Simulation summary

We ran DFT-PBE on the neutral O interstitial in cadmium sulfide (CdS) (space group I-4m2) (biaxially strained by +2% in the (001) plane, supercell of 32 atoms, cadmium-rich) and found that its formation enthalpy is 0.13 eV.
When neutral antisite Sb on the Mg sublattice in MgSb₂O₆ (space group P4₂/mnm) (36 atoms per supercell, pure elements as reference) is calculated with SevenNet-0 (machine-learned potential), the formation enthalpy is 5.71 eV.
When the neutral H interstitial in ordered Ge₀.₁₂₅Si₀.₈₇₅ (space group Pm) (Ge-rich limit, 32-atom supercell) is calculated with PET-MAD-S 1.6 (machine-learned potential), the formation enthalpy is 1.32 eV.
We ran DFT (r2SCAN) on a neutral missing In atom (next to 1 N) in In₄NPAs₂ (space group R3m) (32 atoms per supercell, pure elements as reference) and found that its formation enthalpy is 4.63 eV.
When the neutral O interstitial in CSi₃ (space group Pm) (C-rich limit, 24-atom supercell) is calculated with DFT-PBEsol, the formation enthalpy is -3.28 eV.
When a neutral Hg-on-Te antisite (next to 1 Cd and 3 Hg) in CdHgTe2 (space group R3m) (28-atom cell, from the pure elements) is calculated with MACE-MPA-0 (machine-learned potential), the formation enthalpy is 1.56 eV.
When a neutral missing Sb atom in ThSbSe (space group P4/nmm) (24 atoms per supercell, pure elements as reference) is calculated with DFT-PBEsol (remark: doubtful), the formation enthalpy is 1.02 eV.
We ran MACE-MPA-0 (machine-learned potential) on neutral antisite Ga on the P sublattice (next to 3 B) in InGaBP₃ (space group P3m1) (24 atoms per supercell, pure elements as reference) and found that its formation enthalpy is -0.12 eV.
When a neutral Al vacancy in Cu2GaAlO4 (space group C2/m) (under +2.4% of biaxial strain in the (10-10) plane, 32-atom cell, from the pure elements) is calculated with r²SCAN+rVV10 (remark: doubtful: it includes the strain energy of another functional's geometry), the formation enthalpy is 10.15 eV.
We ran rev-vdW-DF2 on neutral antisite In on the As sublattice (site 3 of 3) in ordered InP₀.₅As₀.₅ (space group P1) (24 atoms per supercell, pure elements as reference) (remark: doubtful: it includes the strain energy of another functional's geometry) and found that its formation enthalpy is 1.87 eV.
When a neutral missing Cu atom in Ti-Cu compound TiCu (space group P-6m2) (Cu-rich limit, 36-atom supercell) is calculated with DFT-PBE, the formation enthalpy is 1.08 eV.
We ran PBE+D4 on a neutral missing Al atom in ordered Al₀.₇₅Ga₀.₂₅P (space group P-43m) (32 atoms per supercell, pure elements as reference) (remark: doubtful: it includes the strain energy of another functional's geometry) and found that its formation enthalpy is 5.25 eV.
We ran DFT-PBE on a neutral missing S atom in NbSF₂ (space group P4/mmm) (32 atoms per supercell, pure elements as reference) and found that its formation enthalpy is 2.61 eV.
When a neutral missing Zn atom in beryllium zinc oxide (BeZnO₂) (space group P3m1) (36 atoms per supercell, pure elements as reference) is calculated with DFT-PBEsol (remark: doubtful: it includes the strain energy of another functional's geometry), the formation enthalpy is 5.61 eV.
When a neutral N vacancy (site 8 of 8) in Ge3Si3N8 (space group Cc) (28-atom cell, from the pure elements) is calculated with WC (remark: doubtful: it includes the strain energy of another functional's geometry), the formation enthalpy is 4.62 eV.
We ran DFT-PBE on a neutral Y-on-Sc antisite (site 2 of 2) in YSc2InN4 (space group I-4m2) (under +2.25% of biaxial strain in the (001) plane, 32-atom cell, from the pure elements) (remark: doubtful: it includes the strain energy of another functional's geometry) and found that its formation enthalpy is 0.59 eV.